DFT results

the (11$\bar{2}$1) WC-type CrC surface was studied in r2SCAN meta-GGA (remark: on (11−21), with the saddle 0.56 eV below the gas), where its ΔE‡_diss from H$_{2}$O(g) (r²SCAN) equals 0.00 eV.

The (001) surface of Ti2TaMo2 (I4/mmm) was studied in the study of a molecule's splitting in DFT (r2SCAN, on a path from the gas that only a learned potential relaxed) (remark: on (001)), where its ΔE‡_diss from H$_{2}$O(g) (r²SCAN) equals 0.00 eV.

the (0001) TiHf$_{2}$N surface (P6$_{3}$/mmc, hexagonal) was studied in r2SCAN meta-GGA (remark: on the Hf side of (0001), with the saddle 0.70 eV below the gas), where its ΔE‡_diss from H$_{2}$O(g) (r²SCAN) equals 0.00 eV.

Within r2SCAN meta-GGA, the (001) Ga$_{2}$Ag surface (P4/mmm, tetragonal) (remark: on (001), next to Ga) is found to have a ΔE‡_diss from H$_{2}$O(g) (r²SCAN) of 0.54 eV, an E$_{a}$(H$_{2}$O* dissociation, r2SCAN) of 0.69 eV, an E$_{TS}$(H$_{2}$O dissociation, r²SCAN) of 0.538 eV and a dissociative chemisorption energy of H$_{2}$O with fragments on neighbouring sites at the r²SCAN level of -0.56 eV.

Within r2SCAN meta-GGA, the (112) surface of BaCdSn3 (I4mm) (remark: on the Cd side of (112), O next to Ba, H to Ba and Sn) is found to have a ΔE‡_diss from H$_{2}$O(g) (r²SCAN) of 0.34 eV, an E$_{a}$(H$_{2}$O* dissociation, r2SCAN) of 0.99 eV and an E$_{TS}$(H$_{2}$O dissociation, r²SCAN) of 0.339 eV.

Within r2SCAN meta-GGA, the (151) Sn$_{7}$Rh$_{2}$Sr$_{3}$ surface (Cmmm, orthorhombic) (remark: on (151), with the saddle 0.18 eV below the gas) is found to have a ΔE‡_diss from H$_{2}$O(g) (r²SCAN) of 0.00 eV.

the (100) fcc Li surface was studied in r2SCAN meta-GGA (remark: on (100), with the saddle 0.39 eV below the gas), where its ΔE‡_diss from H$_{2}$O(g) (r²SCAN) equals 0.00 eV.

the (10$\bar{1}$2) Ni$_{3}$Zr$_{2}$Si surface (P6$_{3}$/mmc, hexagonal) was studied in r2SCAN meta-GGA (remark: on (10−12), with the saddle 0.89 eV below the gas), where its ΔE‡_diss from H$_{2}$O(g) (r²SCAN) equals 0.00 eV.

the (31$\bar{1}$) Hf$_{4}$C$_{3}$ surface (C2/m, monoclinic) was studied in r2SCAN meta-GGA (remark: on (31−1), with the saddle 0.78 eV below the gas), where its ΔE‡_diss from H$_{2}$O(g) (r²SCAN) equals 0.00 eV.

The (11-1) surface of Hf3TiN (C2/m) was studied in r2SCAN meta-GGA (remark: on (11−1), with the saddle 1.07 eV below the gas), where its ΔE‡_diss from H$_{2}$O(g) (r²SCAN) equals 0.00 eV.

Within r2SCAN meta-GGA, the (101) surface of Pt3Ge (I4/mcm) (remark: on (101), nearest to Ge and Pt) is found to have a ΔE‡_diss from H$_{2}$O(g) (r²SCAN) of 0.34 eV, an E$_{a}$(H$_{2}$O* dissociation, r2SCAN) of 0.76 eV, an E$_{TS}$(H$_{2}$O dissociation, r²SCAN) of 0.34 eV and a dissociative chemisorption energy of H$_{2}$O with fragments on neighbouring sites at the r²SCAN level of -0.37 eV.

the (11$\bar{2}$1) NbGe$_{2}$ surface (P6$_{2}$22, hexagonal) was studied in r2SCAN meta-GGA (remark: on (11−21), with the saddle 0.10 eV below the gas), where its ΔE‡_diss from H$_{2}$O(g) (r²SCAN) equals 0.00 eV.

the (10$\bar{1}$0) NiAs-type ScTe surface was studied in r2SCAN meta-GGA (remark: on (10−10), with the saddle 0.11 eV below the gas), where its ΔE‡_diss from H$_{2}$O(g) (r²SCAN) equals 0.00 eV.

Within r2SCAN meta-GGA, the (010) Ti$_{3}$HfN surface (Pmn2$_{1}$, orthorhombic) (remark: on (010), with the saddle 1.05 eV below the gas) is found to have a ΔE‡_diss from H$_{2}$O(g) (r²SCAN) of 0.00 eV.

the (010) In$_{2}$Lu surface (Cmmm, orthorhombic) was studied in r2SCAN meta-GGA (remark: on (010), with the saddle 0.23 eV below the gas), where its ΔE‡_diss from H$_{2}$O(g) (r²SCAN) equals 0.00 eV.

Within r2SCAN meta-GGA, the (102) Pd$_{4}$Se surface (P$\bar{4}$2$_{1}$c, tetragonal) (remark: on (102), next to Pd) is found to have a ΔE‡_diss from H$_{2}$O(g) (r²SCAN) of 0.60 eV, an E$_{a}$(H$_{2}$O* dissociation, r2SCAN) of 1.22 eV, an E$_{TS}$(H$_{2}$O dissociation, r²SCAN) of 0.598 eV and a dissociative chemisorption energy of H$_{2}$O with fragments on neighbouring sites at the r²SCAN level of -0.12 eV.

Within the study of a molecule's splitting in DFT (r2SCAN, on a path from the gas that only a learned potential relaxed), the (10$\bar{1}$2) Hf$_{2}$YN$_{3}$ surface (P$\bar{3}$m1, trigonal) (remark: on (10−12)) is found to have a ΔE‡_diss from H$_{2}$O(g) (r²SCAN) of 0.00 eV.

The (10-10) surface of CaNd5Mg3 (P63/mcm) was studied in r2SCAN meta-GGA (remark: on the CaNdMg side of (10−10)), where its ΔE‡_diss from H$_{2}$O(g) (r²SCAN) equals 0.00 eV.

the (0001) Hf$_{2}$CS MAX phase surface was studied in r2SCAN meta-GGA (remark: on (0001), with the saddle 0.94 eV below the gas), where its ΔE‡_diss from H$_{2}$O(g) (r²SCAN) equals 0.00 eV.

the (001) FeMo$_{3}$Ta$_{4}$ surface (Pmmm, orthorhombic) was studied in r2SCAN meta-GGA (remark: on the TaFe side of (001), with the saddle 0.42 eV below the gas), where its ΔE‡_diss from H$_{2}$O(g) (r²SCAN) equals 0.00 eV.

the (131) TiGeSi surface (Cmcm, orthorhombic) was studied in r2SCAN meta-GGA (remark: on (131), with the saddle 0.25 eV below the gas), where its ΔE‡_diss from H$_{2}$O(g) (r²SCAN) equals 0.00 eV.

Within r2SCAN meta-GGA, the (201) MoHf$_{5}$Si$_{4}$ surface (P4/m, tetragonal) (remark: on (201), with the saddle 1.00 eV below the gas) is found to have a ΔE‡_diss from H$_{2}$O(g) (r²SCAN) of 0.00 eV.

Within r2SCAN meta-GGA, the (110) Ga$_{3}$Ni$_{4}$Ti surface (Im$\bar{3}$m, cubic) (remark: on the TiNi2Ga side of (110), with the saddle 0.69 eV below the gas) is found to have a ΔE‡_diss from H$_{2}$O(g) (r²SCAN) of 0.00 eV.

Within r2SCAN meta-GGA, the (10$\bar{1}$4) SnGaSr surface (P6$_{3}$/mmc, hexagonal) (remark: on (10−14), with the saddle 0.40 eV below the gas) is found to have a ΔE‡_diss from H$_{2}$O(g) (r²SCAN) of 0.00 eV.

The (311) surface of HfTiW4 (F-43m) was studied in r2SCAN meta-GGA (remark: on the second side of (311), with the saddle 0.89 eV below the gas), where its ΔE‡_diss from H$_{2}$O(g) (r²SCAN) equals 0.00 eV.

The (0001) surface of Li5In4 (P-3m1) was studied in r2SCAN meta-GGA (remark: on (0001), with the saddle 0.24 eV below the gas), where its ΔE‡_diss from H$_{2}$O(g) (r²SCAN) equals 0.00 eV.

the (121) AlMnTa surface (Imma, orthorhombic) was studied in r2SCAN meta-GGA (remark: on (121), with the saddle 0.51 eV below the gas), where its ΔE‡_diss from H$_{2}$O(g) (r²SCAN) equals 0.00 eV.

Within r2SCAN meta-GGA, the (31$\bar{1}$) Cr$_{2}$Ta$_{2}$C$_{3}$ surface (C2/m, monoclinic) (remark: on (31−1), with the saddle 0.23 eV below the gas) is found to have a ΔE‡_diss from H$_{2}$O(g) (r²SCAN) of 0.00 eV.

Within r2SCAN meta-GGA, the (001) Re$_{3}$W$_{2}$Ti$_{3}$ surface (Immm, orthorhombic) (remark: on the first side of (001), with the saddle 0.48 eV below the gas) is found to have a ΔE‡_diss from H$_{2}$O(g) (r²SCAN) of 0.00 eV.